Simulation summary

formula, symmetry, system, functional, remark, result
AlTa3, Cmcm, "(001) surface plane, film 9.3 angstroms in thickness", r2SCAN+SOC, -, work function 4.87 eV
Ir3Ti4, P63/m, "(0001) surface plane, film 11.0 angstroms in thickness", HSE12s, -, density of states within about 0.2 eV of the Fermi level 0.608 states/eV per atom
CoTi3S6, R-3, "(11-20) surface plane, film 8.6 angstroms in thickness", r2SCAN, doubtful, surface energy 0.50 J/m2
Zr2HfN, Immm, "(010) surface plane, film 10.9 angstroms in thickness", r2SCAN, -, calculated band gap 0.00 eV
Pd2Ti, I4/mmm, "Sn_Ti, 1 out of 9", r2SCAN, -, density of states within about 0.4 eV of the Fermi level 0.581 states/eV per atom
TaWGeSi3, P4mm, "V substituting for W, 1 in 4", r2SCAN, -, density of states within about 0.4 eV of the Fermi level 0.249 states/eV per atom
SnCu2Au2Sb, I4mm, "(100) surface plane, film 8.3 angstroms in thickness", r2SCAN+D3(BJ)-ATM+SOC, doubtful, density of states within about 0.2 eV of the Fermi level 0.335 states/eV per atom
Pt2Sn5, R-3m, "(10-11) surface, 3.9 Å film", HSE06, -, calculated band gap 0.00 eV
Ga3ZnHf3, C2/m, -, WC, doubtful: it includes the strain energy of another functional's geometry, formation energy -0.49 eV/atom
alpha-Ta5Si3, -, "Pb_Si (9-fold site), doped with 8.33% lead", PBEsol, -, density of states within about 0.4 eV of the Fermi level 0.382 states/eV per atom
Pd6Y2B, Fm-3m, -, BEEF-vdW, -, density of states within about 0.4 eV of the Fermi level 0.414 states/eV per atom
Hg2CdSSe2, Cmc21, -, PET-OMAD-S (machine-learned potential), without LO-TO splitting, highest zone-center phonon 269 cm-1